r²SCAN gives β-distrontium silicate [P21/c] (absolute temperature 600 K) a phononic part of the thermal conductivity for heat flow along the crystallographic a axis of 1.1 W/mK, a lattice contribution to the b-axis thermal conductivity of 1.5 W/mK and a c-axis phonon thermal conductivity k_ph of 1.1 W/mK. r²SCAN+rVV10 predicts that trigonal ordered CdTe0.2Se0.8 [P3m1] (absolute temperature 300 K) has a phononic part of the thermal conductivity for heat flow along the crystallographic a axis of 3.4 W/mK, a lattice contribution to the b-axis thermal conductivity of 3.4 W/mK and a c-axis phonon thermal conductivity k_ph of 2.5 W/mK. As measured, P (yellow, I-43m) has a thermal conductivity of 0.236 W/(m K). r²SCAN+rVV10 predicts that fibrous red P [P-1] (at 300 K) has a lattice contribution to the thermal conductivity of 6.4 W/mK, a phonon thermal conductivity of the isotopically pure crystal of 6.4 W/mK, a lattice thermal conductivity at a grain size of 100 nm of 4.2 W/mK, a lattice heat diffusivity of 4.1 mm²/s, a volumetric heat capacity at constant volume of 1.55 MJ/(m³ K) and a specific-heat-weighted anharmonic phonon linewidth in percent of frequency of 0.74. r²SCAN gives Mg2(BO3)F [Pnma] (at 300 K) a lattice contribution to the thermal conductivity of 9.5 W/mK, a phonon thermal conductivity of the isotopically pure crystal of 9.7 W/mK, a lattice thermal conductivity at a grain size of 100 nm of 7.2 W/mK, a lattice heat diffusivity of 3.3 mm²/s, a volumetric heat capacity at constant volume of 2.85 MJ/(m³ K) and a specific-heat-weighted anharmonic phonon linewidth in percent of frequency of 1.5. r²SCAN predicts that monoclinic Li4Sr3Si2N6 [C2/m] (absolute temperature 300 K) has a lattice contribution to the thermal conductivity of 3.1 W/mK, a phonon thermal conductivity of the isotopically pure crystal of 3.1 W/mK, a lattice thermal conductivity at a grain size of 100 nm of 2.5 W/mK, a lattice heat diffusivity of 1.3 mm²/s, a volumetric heat capacity at constant volume of 2.46 MJ/(m³ K) and a specific-heat-weighted anharmonic phonon linewidth in percent of frequency of 2.8. r²SCAN gives La2SiO5 [P21/c] (at 600 K) a lattice contribution to the thermal conductivity of 1.3 W/mK, a phonon thermal conductivity of the isotopically pure crystal of 1.3 W/mK, a lattice thermal conductivity at a grain size of 100 nm of 1.2 W/mK, a lattice heat diffusivity of 0.52 mm²/s, a volumetric heat capacity at constant volume of 2.57 MJ/(m³ K) and a specific-heat-weighted anharmonic phonon linewidth in percent of frequency of 7.7. r²SCAN gives triclinic YO2 [P-1] (absolute temperature 300 K) a phononic part of the thermal conductivity for heat flow along the crystallographic a axis of 6.5 W/mK, a lattice contribution to the b-axis thermal conductivity of 5.3 W/mK and a c-axis phonon thermal conductivity k_ph of 5.4 W/mK. r²SCAN gives rhombohedral Na6WO6 [R-3] (absolute temperature 300 K) a lattice contribution to the thermal conductivity of 3.5 W/mK, a phonon thermal conductivity of the isotopically pure crystal of 3.5 W/mK, a lattice thermal conductivity at a grain size of 100 nm of 2.8 W/mK, a lattice heat diffusivity of 1.3 mm²/s, a volumetric heat capacity at constant volume of 2.64 MJ/(m³ K) and a specific-heat-weighted anharmonic phonon linewidth in percent of frequency of 2.8. r²SCAN predicts that ZnMnAlS4 [Imma] (at 600 K) (remark: metallic, and in good metals electrons carry most of the heat; the lattice part leaves out scattering by electrons, so may be too high) has a lattice contribution to the thermal conductivity of 3.8 W/mK, a phonon thermal conductivity of the isotopically pure crystal of 3.8 W/mK, a lattice thermal conductivity at a grain size of 100 nm of 2.7 W/mK, a lattice heat diffusivity of 1.7 mm²/s, a volumetric heat capacity at constant volume of 2.21 MJ/(m³ K) and a specific-heat-weighted anharmonic phonon linewidth in percent of frequency of 4.3. r²SCAN+U gives NiFe2(PO4)3 [R-3c] (at 300 K) (remark: metallic, and in good metals electrons carry most of the heat; the lattice part leaves out scattering by electrons, so may be too high) a phononic part of the thermal conductivity for heat flow along the crystallographic a axis of 2.3 W/mK, a lattice contribution to the b-axis thermal conductivity of 2.3 W/mK and a c-axis phonon thermal conductivity k_ph of 2.4 W/mK. r²SCAN gives orthorhombic potassium cuprate(III) [Cmcm] (absolute temperature 300 K) a lattice contribution to the thermal conductivity of 6.2 W/mK, a phonon thermal conductivity of the isotopically pure crystal of 6.3 W/mK, a lattice thermal conductivity at a grain size of 100 nm of 5.3 W/mK, a lattice heat diffusivity of 3.3 mm²/s, a volumetric heat capacity at constant volume of 1.90 MJ/(m³ K) and a specific-heat-weighted anharmonic phonon linewidth in percent of frequency of 2.6. r²SCAN predicts that monoclinic Ba2NdAlO5 [P21] (absolute temperature 300 K) has a lattice contribution to the thermal conductivity of 0.97 W/mK, a phonon thermal conductivity of the isotopically pure crystal of 0.97 W/mK, a lattice thermal conductivity at a grain size of 100 nm of 0.93 W/mK, a lattice heat diffusivity of 0.48 mm²/s, a volumetric heat capacity at constant volume of 2.02 MJ/(m³ K) and a specific-heat-weighted anharmonic phonon linewidth in percent of frequency of 6.7. r²SCAN gives monoclinic La2ScVS6 [P21/c] (absolute temperature 600 K) a phononic part of the thermal conductivity for heat flow along the crystallographic a axis of 1.1 W/mK, a lattice contribution to the b-axis thermal conductivity of 1.5 W/mK and a c-axis phonon thermal conductivity k_ph of 1.6 W/mK. r²SCAN+rVV10 predicts that Cu3TaTe3S [R3m] (at 300 K) has a phononic part of the thermal conductivity for heat flow along the crystallographic a axis of 5.3 W/mK, a lattice contribution to the b-axis thermal conductivity of 5.3 W/mK and a c-axis phonon thermal conductivity k_ph of 5.1 W/mK. r²SCAN gives monoclinic strontium tellurite [P21/c] (absolute temperature 300 K) a phononic part of the thermal conductivity for heat flow along the crystallographic a axis of 1.6 W/mK, a lattice contribution to the b-axis thermal conductivity of 2.2 W/mK and a c-axis phonon thermal conductivity k_ph of 2.1 W/mK. r²SCAN+U+rVV10 gives triclinic vanadium tribromide [P-1] (absolute temperature 300 K) a lattice contribution to the thermal conductivity of 2.1 W/mK, a phonon thermal conductivity of the isotopically pure crystal of 2.2 W/mK, a lattice thermal conductivity at a grain size of 100 nm of 1.7 W/mK, a lattice heat diffusivity of 1.5 mm²/s, a volumetric heat capacity at constant volume of 1.44 MJ/(m³ K) and a specific-heat-weighted anharmonic phonon linewidth in percent of frequency of 2.2.